First-principles data

transition-state theory on rev-vdW-DF2//r2SCAN+rVV10 gives (1,3-cyclohexadiene)(p-cymene)ruthenium adsorbed on a full inhibitor layer of acetic acid (bound by AcOH + OH* → C2H3O2* + H2O; 3.4 per nm²), less one molecule per cell, on a-SiO2 with a surface OH coverage of 4.1 per nm² (surface cell area 1.45 nm²) (remark: not checked against measurements; one patch of a glass that a learned potential made; the slab has a lower form; with estimated vibrations) an Arrhenius desorption activation energy of the intact molecule at 250 °C of 0.73 eV, a log10 k_des (k_des in s⁻¹) for desorption of the intact molecule at 150 °C of 10.3, a log10 k_des (k_des in s⁻¹) for desorption of the intact molecule at 250 °C of 11.9 and a log10 k_des (k_des in s⁻¹) for desorption of the intact molecule at 350 °C of 13.0.
transition-state theory on r2SCAN+rVV10 predicts that HfI4 adsorbed on a full inhibitor layer of pyridine (bound by pyridine → C5H4N* + ½ H2; 4.7 per nm²), less one molecule per cell, on clean (110) surface of tungsten (surface cell area 1.48 nm²) (remark: not checked against measurements; it binds more strongly between the inhibitors; with estimated vibrations) has an Arrhenius desorption activation energy of the intact molecule at 250 °C of 1.11 eV, a log10 of the attempt frequency for molecular desorption in s⁻¹ at 250 °C of 18.0, a log10 k_des (k_des in s⁻¹) for desorption of the intact molecule at 150 °C of 4.7, a log10 k_des (k_des in s⁻¹) for desorption of the intact molecule at 250 °C of 7.2 and a log10 k_des (k_des in s⁻¹) for desorption of the intact molecule at 350 °C of 9.0.
transition-state theory on optB88-vdW//r2SCAN+rVV10 predicts that tricarbonyl(trimethylenemethane)ruthenium adsorbed on a full inhibitor layer of benzotriazole (bound by benzotriazole → C6H5N3*; 1.9 per nm²) on clean (0001) surface of ruthenium (surface cell area 1.57 nm²) (remark: not checked against measurements; with estimated vibrations) has an Arrhenius desorption activation energy of the intact molecule at 250 °C of 0.77 eV, a log10 k_des (k_des in s⁻¹) for desorption of the intact molecule at 150 °C of 8.4, a log10 k_des (k_des in s⁻¹) for desorption of the intact molecule at 250 °C of 10.2 and a log10 k_des (k_des in s⁻¹) for desorption of the intact molecule at 350 °C of 11.3.
transition-state theory on optB88-vdW//r2SCAN+rVV10 predicts that bis(acetylacetonato)dicarbonylruthenium adsorbed on bare (001) face of TiSi2 in the C54 structure (Strukturbericht notation) (surface cell area 1.57 nm²) (remark: not checked against measurements; a lower, reacted state exists; includes a rearrangement of the surface; the adsorbed molecule has a nearly broken bond; the slab has a lower form) has an Arrhenius desorption activation energy of the intact molecule at 250 °C of 4.39 eV, a log10 k_des (k_des in s⁻¹) for desorption of the intact molecule at 150 °C of -30.0, a log10 k_des (k_des in s⁻¹) for desorption of the intact molecule at 250 °C of -20.0, a log10 k_des (k_des in s⁻¹) for desorption of the intact molecule at 350 °C of -13.2 and a log10 k_des (k_des in s⁻¹) for desorption of the intact molecule at 450 °C of -8.3.